Calculated properties

According to r2SCAN, Sc<sub>2</sub>Zn<sub>3</sub>Al<sub>3</sub> in Amm2 has a plasma frequency of 4.50 eV, a rms Fermi velocity of 5.77 ×10⁵ m/s, a resistivity times mean free path of 15.4 ×10⁻¹⁶ Ω m², a lowest plasma frequency of 4.16 eV, a highest plasma frequency of 4.91 eV and a resistivity times mean free path along best axis of 11.0 ×10⁻¹⁶ Ω m².